1T-TaS2, Pt(Ta) defect, site fraction 1/9
functional: HSE
remark: doubtful: it includes the strain energy of another functional's geometry
substitutional energy: 2.7 eV

InGaAsSb (P3m1), Zn substituting for Ga, 1 in 9
functional: GGA-PBEsol
substitutional energy: 0.5 eV

Sb4SeTe5 (R3m), Sn substituting for Sb (site 2 of 4), 1 in 16
functional: rVV10
substitutional energy: -0.3 eV

monoclinic NpLi2Na2O5 (Cm)
functional: r²SCAN
largest atomic spin magnetic moment: 0.960 Bohr magnetons

CuMg2Ca2, thin film exposing the (11-20) face, approximately 8 Å thick, indexed in the ordered unit cell, with Li on the outermost Ca sites
functional: GGA-PBEsol
average nearest-neighbor distance: 2.740 Å
out-of-plane distance between the outermost atoms: 5.052 Å
distance from a substituted site to the nearest host atom in the film: 2.838 Å

monoclinic PtNbGe (P21/m), V(Pt)⁰ defect (next to 4 Ge), relative to the pure elements, supercell of 36 atoms
functional: r²SCAN
formation energy E_f: 1.4 eV

MAX-phase GaTi2N, Ag(Ti) defect, site fraction 1/16
functional: r²SCAN
length of lattice vector a: 3.010 Å
cell parameter along the c axis: 13.35 Å
average distance from the impurity site to the 3 nearest atoms: 2.530 Å
ΔV/V (per-atom volumes): 1.505 %

trigonal Ga2Pt2SrBa (P-3m1), Rb(Ba) defect, site fraction 1/4
functional: r²SCAN
electronic density of states near the Fermi level (within about 0.4 eV): 0.610 states/eV per atom

orthorhombic AlCo2Ti (Imm2)
functional: PET-OMat-S (machine-learned potential)
lowest optical-branch frequency at the BZ center (negative for an imaginary mode): 157.9 1/cm

Hf2Zr7 (P-62m)
functional: SCAN+rVV10
remark: doubtful: it includes the strain energy of another functional's geometry
enthalpy of formation: 0.0 eV atom⁻¹

NaLiMn2Cl6 (R3)
functional: GGA-PBEsol
bulk modulus B0: 32 GPa

tetragonal Na4H8InBO8Cl2 (P-4m2)
functional: SevenNet-l3i5 (machine-learned potential)
bulk modulus B0: 33 GPa